Crystal, Space group, Case, Theory, V/N [Å3/atom]
Ta4CuAu2, "Cmmm, no. 65", -, r²SCAN+rVV10, 17
BaYZn4, C2/m, -, HSE, 25
ordered LiMgSb0.5As0.5, "P4mm, no. 99", -, PET-OMat-S (machine-learned potential), 22
BeZnS2, "P-4m2, no. 115", under biaxial strain of +1.5% in the (001) plane, PET-OMat-S (machine-learned potential), 17
famatinite-type In0.75Ga0.25As, -, -, PET-OMAD-S (machine-learned potential), 27
ordered CaSi0.5Ge0.5O3, "Pmc21, no. 26", -, GGA-PBEsol, 13
Mo2CrMn3, "R-3m, no. 166", -, vdW-DF-cx, 12
RbKBaSnI6, "R3, no. 146", -, SCAN0, 50